Q: What does r²SCAN give for Au5InGe (space group P4/mmm)?
A: The density of states within about 0.2 eV of the Fermi level is 0.323 states/eV per atom.